DFT results

With DD-r2SCANH, we obtain for a neutral Ga vacancy (site 1 of 2) in Y3In3Ga2N8 in Pm (32-atom cell) a calculated widest gap near the Fermi level of 1.547 eV, a calculated gap between filled and empty levels of 1.547 eV, a net spin moment of the cell of 3 μB and a largest spin moment on one atom of 0.721 μB.
Calculations on neutral Cu at an interstitial site (Cu_i) in Cs2PdSeTe in No. 44 (35-atom cell, chemical potentials of the pure elements) with N12 (remark: doubtful: it includes the strain energy of another functional's geometry) yield a formation energy of 1.75 eV.